[DFT (PBE)] ordered KCl0.5Br0.5 (space group R-3m), -0.8% biaxial strain in the (0001) plane: E(ε) − E(0) = 0.371 meV per atom, mean biaxial stress (tension positive) = -0.190 GPa